- an isolated pair of neutral Ca and Re atoms, lowest electronic state found, head-on collision, by centre-of-mass energy: scalar-relativistic Hartree-Fock (remark: not checked against measurements; lacks spin-orbit coupling, which matters here) minimum interatomic separation R_min in a collision at 3 eV 2.266 Å, minimum interatomic separation R_min in a collision at 10 eV 1.713 Å, minimum interatomic separation R_min in a collision at 30 eV 1.392 Å, minimum interatomic separation R_min in a collision at 100 eV 1.090 Å
- gas-phase reaction [In(iPr)3]2 → 2 In(iPr)3: r2SCAN-D4//PBE0-D3(BJ) (remark: the dimer is a loose pair) heat of dissociation at 298 K 46.6 kJ mol⁻¹
- hexagonal gallium nitride (P63mc, hexagonal), (0001) I1 intrinsic stacking fault, repeat distance 49 Å: TASK on r2SCAN geometries (remark: not checked against measurements) calculated bandgap narrowing 0.033 eV, VBM shift relative to the perfect crystal 0.015 eV, conduction-band-edge shift with respect to the defect-free crystal, ΔE_CBM -0.018 eV
- cubic copper (Fm-3m, cubic), silicon atoms randomly occupying copper lattice sites, c = 12.0/100 per lattice site: r2SCAN on PBEsol geometries density of states at the Fermi level 0.28 states/(eV atom)
- bare W(110), reaction Ta(NMe2)5 → Ta(NMe2)4* + NMe2* (Ta(NMe2)5 = pentakis(dimethylamido)tantalum) at a full inhibitor layer of acetic acid (bound by AcOH → C2H3O2* + ½ H2; 7.4 per nm²), 1.48 nm² cell: rev-vdW-DF2//r2SCAN+rVV10 (remark: not checked against measurements; a surface atom is drawn up, over an unknown barrier; from a constrained structure, not a true saddle; the inhibitors move aside, over an unknown barrier) transition-state energy relative to the separated reactants 7.13 eV, activation barrier from the adsorbed state 7.67 eV, shift of the transition-state energy by the inhibitor, inhibited less uninhibited surface, each at its best site 9.16 eV
- ZnO, layered hexagonal, buckling suppressed by constraint, Mg dopant on 50% of cation sites, in-plane lattice fixed to that of wurtzite (0001) at +2% biaxial strain, one Zn24Mg24O48 special quasirandom structure: PBEsol (remark: the same calculation in HSE06 missed its lab check) calculated band gap (counting any defect levels) 2.0 eV
- Zr(NEtMe)4 adsorbed on Si(100)-(2×1), with one OH and one H on each dimer, and every OH on the same side of the row, coverage 0.42 per nm², reacted: ZrC12H33N4 (with H from the surface, on O): ωB97M-V//r2SCAN+rVV10 (remark: not checked against measurements; other products may be lower) ΔE_ads, reactive, from the gas phase (exothermic < 0) -2.65 eV
- reaction Ru(EtCp)(dmpd)* + O* → Ru(dmpd)* + cyclo[C(CH2CH3)(O)CHCHCHCH]* on Ru(0001) precovered with 5.0 O per nm², 1.59 nm² cell, dmpd: 2,4-dimethylpentadienyl: harmonic transition-state theory on r2SCAN+rVV10//rev-vdW-DF2 (remark: the same calculation in rev-vdW-DF2 missed its lab check on clean surfaces' barriers; a lower path, on which other bonds change too, may exist; DFT didn't follow the whole path; may be too fast, as any rise to the separated fragments isn't counted) lg(kf/s⁻¹) at 200 °C, site-normalised, unit coverages -9.0, lg(kf/s⁻¹) at 300 °C, site-normalised, unit coverages -5.1, lg(kf/s⁻¹) at 400 °C, site-normalised, unit coverages -2.4
- dissociation of adsorbed CH2CCHC into adsorbed CHCCHC and H on Ni/Si-terminated NiSi(010) (b < a < c setting): r2SCAN+rVV10//rev-vdW-DF2 (remark: not checked against measurements; the surface itself rearranges) ΔrE for separately adsorbed species 0.55 eV
- one Mg atom on free-standing pristine monolayer 1T-ZrS2: RPBE on r2SCAN+rVV10 geometries (remark: not checked against measurements; may not be converged) through-sheet diffusion barrier from where the atom lands 3.13 eV
- Si–Si bond rupture in aqueous medium with OH⁻ as the etching species (silicon represented by the cluster SiHF2–SiH3), associative attack at 1 molar etchant, with 3 more water molecules included explicitly: PBE0-D3(BJ)/SMD//B3LYP-D4 (remark: this method missed its lab check; the change with temperature is unreliable) log10 of the per-bond transition state theory rate in s⁻¹ at 80 °C in 1 M etchant 6.1
- the gas-phase dissociative ionization e⁻ + ReH3 → ReH2 + H⁺ + 2 e⁻: B2GP-PLYP-D3(BJ)//ωB97X-D3(BJ) (remark: not checked against measurements; a ground state's spin is unsure) thermodynamic energy threshold E_thr at 0 K 16.18 eV